V_O–2H complex near the Al2O3/Al0.25Ga0.75N(0001) interface, Al2O3/Al0.25Ga0.75N interface #1 (Ga-polar, (0001)), 0.8 Å on the amorphous Al2O3 side
functional: DFT-r2SCAN
remark: one site in one model; a nearby site is lower; a lower state of another sort isn't counted; a lower structure may be missing; not checked against measurements
binding energy (positive if bound) relative to 2 separate atoms of interstitial H 4.8 Å into the amorphous Al2O3 (Fermi level at mid-gap of Al0.25Ga0.75N): -0.98 eV